[r²SCAN] alpha-quartz silica, sulfur-for-oxygen substitution paired with an interstitial hydrogen atom (S_O–Hᵢ), net spin moment: 1 μB for charge 0, 0 μB for charge -1, metastable defect configuration for charge -1 (remark: one charge is never the lowest (negative U); such energies were too low in their lab check): vertical defect-to-conduction-band transition energy, initial charge -1 = 4.81 eV, vertical emission energy for radiative capture of a hole by the defect in charge state -1 = 1.79 eV